First-principles data

elementary step HCHO* → HCO* + H* on the Ir(111) surface precovered by 2.5 Me-amd nm⁻², 1.61 nm² cell, Me-amd: N,N'-dimethylacetamidinate
functional: r2SCAN+rVV10//rev-vdW-DF2
remark: the same calculation in rev-vdW-DF2 missed its lab check on clean surfaces' barriers; any barrier to entering the layer is left out
apparent activation barrier, referenced to the gas-phase reactant: -1.22 eV

elementary step CH₃OH* ⟶ CH₃O* + H* on a Ru(101̄5) surface precovered with trimethylenemethane, C(CH2)3, at 2.2 nm⁻², 1.35 nm² cell, tmm: trimethylenemethane
functional: r2SCAN+rVV10//rev-vdW-DF2
remark: the same calculation in rev-vdW-DF2 missed its lab check on clean surfaces' barriers; the layer has a lower arrangement that the search missed; counts from the reactant's rearranged layer; the top may be too high, as its layer is in a higher form than the reactant's; the search may have missed a lower arrangement of the layer; any barrier to entering the layer is left out
apparent activation barrier, referenced to the gas-phase reactant: -0.38 eV

elementary step SiH₃CH₃* → SiH₂CH₃* + H* on NiSi(111) (Ni/Si termination, CH₃ precoverage 5.2 nm⁻²), surface cell area 1.16 nm²
functional: r2SCAN+rVV10//rev-vdW-DF2
remark: the same calculation in rev-vdW-DF2 missed its lab check on clean surfaces' barriers; any barrier to entering the layer is left out; DFT didn't follow the whole path
apparent activation barrier, referenced to the gas-phase reactant: 0.14 eV

H₂O(ads) → OH(ads) + H(ads) on Mo(110) at a PF₃ precoverage of 3.6 nm⁻², surface cell area 1.12 nm²
functional: RPBE//rev-vdW-DF2
remark: any barrier to entering the layer is left out
apparent activation barrier, referenced to the gas-phase reactant: -0.21 eV

the reaction SiH3CH3* → SiH2CH3* + H* on Si-terminated tetragonal MoSi2(112) precovered with 1.8 C6H6 per nm², 1.65 nm² cell
functional: rev-vdW-DF2
remark: this method missed its lab check on clean surfaces' barriers; any barrier to entering the layer is left out
apparent activation barrier, referenced to the gas-phase reactant: 0.14 eV

reaction Rh(C2H4)2(Cp)* → Rh(C2H4)(Cp)* + C2H4* on Rh(111) precovered with 12.7 H per nm², surface cell area 1.57 nm²
functional: r2SCAN+rVV10//rev-vdW-DF2
remark: the same calculation in rev-vdW-DF2 missed its lab check on clean surfaces' barriers; any barrier to entering the layer is left out; only an estimate, as no saddle converged; the slab's lower magnetic state isn't used
apparent activation barrier, referenced to the gas-phase reactant: -0.07 eV